First-principles data

At the DD-PBE0 on HSE06 geometries level, a Fe interstitial defect (Fe_i) in zinc blende GaAs (charge +2, spin 2, about C3v symmetry) shows a net spin on all the As atoms of 0.68 electrons, a net spin on all the Fe atoms of 3.15 electrons and a net spin on all the Ga atoms of 0.18 electrons.